Calculations on the (001) surface of Fe2CoPt (Cmcm) (4.1 Å film) with SevenNet-l3i5 (machine-learned potential) yield an E_surf of 1.44 J m-2.

With HSE06, we obtain for the (110) facet of rock-salt NaH (10.2 Å film) a calculated VBM–CBM gap of 3.85 eV.